{"formula": "MoRu", "sg": "P-6m2", "case": "+0.8% (0001) biaxial strain", "xc": "DFT-PBEsol", "density of states N(E) averaged over approximately EF ± 0.2 eV [states/eV per atom]": 0.940, "average electron speed at the Fermi level [10⁵ m/s]": 4.881, "E_strain [meV atom⁻¹]": 3.530, "⟨σ∥⟩ (tension positive) [GPa]": 4.615}
{"formula": "orthorhombic lanthanum tantalate", "case": "+0.5% (001) biaxial strain", "xc": "DFT-PBE", "calculated direct gap Eg,dir [eV]": 3.374}
{"formula": "Mo2NbS5Se3W", "case": "sheet, in-plane εxx = εyy = -1%", "xc": "DFT-PBE", "average nearest-neighbor distance [Å]": 2.445, "out-of-plane distance between the outermost atoms [Å]": 3.498, "smallest first-neighbour distance of molybdenum [Å]": 2.410, "longest Mo bond length in the first coordination shell [Å]": 2.559}
{"formula": "iridium ditelluride", "sg": "C2/m", "case": "+2% (001) biaxial strain", "xc": "DFT-r2SCAN", "longest Te bond length in the first coordination shell [Å]": 2.971, "strain component in the direction normal to (001) [%]": -2.170}